DFT-r2SCAN predicts that MnNi2Ga3 (P4/mmm) has a lattice parameter a of 2.819 Å, a lattice constant c of 9.540 Å, a mass per unit volume of 8.356 g/cm^3, an average nearest-neighbor distance of 2.520 Å and a minimum interatomic distance of 2.478 Å.